Calculated properties

Crystal & Space group & Theory & Bulk modulus K [GPa] \\
\hline
CaMn$_3$Si$_2$O$_8$ & Pmn2$_1$ & r2SCAN+U & 118 \\